Simulation summary

We ran HSE06 on the (010) facet of GeSc₂SeTe₃ (Imm2) (8.8 Å slab) and found that its E_vac − E_CBM is 3.74 eV.
We ran r²SCAN on a substitutional phosphorus impurity at the carbon site (next to 3 Si) in NbSiC₂ (P3m1) (site fraction 1/16) and found that its density of states within about 0.4 eV of the Fermi energy is 0.263 states/eV per atom.
We ran LDA on a substitutional aluminum impurity at the silicon site (site 2 of 2) in WSiC₂ (P3m1) (site fraction 1/8) (remark: doubtful: it includes the strain energy of another functional's geometry) and found that its substitutional energy is 0.66 eV.
When HfZr₂Ti₃H₆ (Pm) is calculated with SevenNet-l3i5 (machine-learned potential), the mean atomic volume is 11.5 A^3/atom.